{"formula": "YInScAlO6", "sg": "R3", "xc": "PBEsol", "effective mass of electrons [m_e]": 0.44}
{"formula": "Ti3PtSi4", "sg": "Pm", "case": "Sc substituting for Ti (site 3 of 3), 1 in 12", "xc": "PBEsol", "lattice parameter a [angstrom]": 4.946, "b lattice parameter [angstrom]": 3.720, "unit-cell edge length c [angstrom]": 6.361, "⟨d⟩ from the doped site to its 7 NNs [angstrom]": 2.652, "relative change in volume per atom [%]": 1.027}
{"formula": "2H-SnS2", "sg": "P-3m1", "case": "sheet, 3 layers", "xc": "PBE+D3(BJ)", "orientationally averaged effective hole mass (harmonic average) [m_e]": 1.992}
{"formula": "InGa4AlN6", "sg": "Cm", "case": "(010) surface, 9.8 Å film", "xc": "r²SCAN+D3(BJ)-ATM", "theoretical electronic band gap [eV]": 2.12}
{"formula": "ordered Mg0.5Hg0.25Zn0.25O (0 1 0) surface", "sg": "Amm2", "case": "t_film = 12.0 Å", "xc": "PBE", "E_vac − E_CBM [eV]": 5.02}
{"formula": "ordered Sn0.25Si0.75", "sg": "C2/m", "case": "substitutional Al impurity at the Sn site (Al_{Sn}), 1 out of 8", "xc": "PET-OMAD-S (machine-learned potential)", "ΔE_sub [eV]": -0.13}
{"formula": "PbCaTi2O6", "sg": "I-42m", "xc": "PBE", "crystallographic density D_x [g cm⁻³]": 6.070, "average nearest-neighbour interatomic distance [angstrom]": 2.093, "lattice parameter a [angstrom]": 5.503, "unit-cell edge length c [angstrom]": 7.932, "mean interatomic distance between titanium and its 6 nearest neighbouring atoms [angstrom]": 1.980}
{"formula": "NiZrP2 (1 0 0) surface", "sg": "P4/nmm", "case": "t_film = 7.2 Å", "xc": "PBE", "surface formation energy [J/m^2]": 1.56}
{"formula": "ordered Zn0.25Cd0.75P2", "sg": "C222", "xc": "PBEsol", "crystallographic density D_x [g cm⁻³]": 4.337, "average nearest-neighbour interatomic distance [angstrom]": 2.316, "lattice parameter a [angstrom]": 10.54, "b lattice parameter [angstrom]": 10.85, "unit-cell edge length c [angstrom]": 4.357, "mean interatomic distance between cadmium and its 4 nearest neighbouring atoms [angstrom]": 2.598}
{"formula": "WP (1 1 0) surface", "sg": "I4_1md", "case": "t_film = 5.7 Å", "xc": "PBEsol", "WF [eV]": 4.73}
{"formula": "In3GaAl2N6", "sg": "P3m1", "case": "neutral N vacancy (site 2 of 6), 36-atom cell, from the pure elements", "xc": "PET-OMat-S (machine-learned potential)", "energy of formation [eV]": 3.06}
{"formula": "Ir2SbAsS2 (0 0 1) surface", "sg": "P2_1", "case": "t_film = 11.8 Å", "xc": "PBEsol", "ionization potential (IP) [eV]": 4.99}
{"formula": "TaVN2", "sg": "Imm2", "xc": "LDA", "remark": "doubtful", "DOS near E_F (about ±0.2 eV) [states/eV per atom]": 0.104}
{"formula": "Li3Mg2", "sg": "P-1", "case": "neutral Li vacancy (V_{Li}) (next to 10 Li and 4 Mg), 35-atom supercell", "xc": "PBEsol", "DOS near E_F (about ±0.4 eV) [states/eV per atom]": 0.452}
{"formula": "KAlF4", "sg": "I-4m2", "case": "substitutional Cs impurity at the K site (Cs_{K}), 1 out of 8", "xc": "r²SCAN+rVV10", "theoretical maximum bandgap in the neighbourhood of the Fermi energy [eV]": 7.446, "theoretical energy gap between occupied and unoccupied states [eV]": 7.446}
{"formula": "ordered In0.25Al0.375Ga0.375As", "sg": "C2", "xc": "PET-OMat-S (machine-learned potential)", "formation enthalpy [eV atom⁻¹]": -0.34}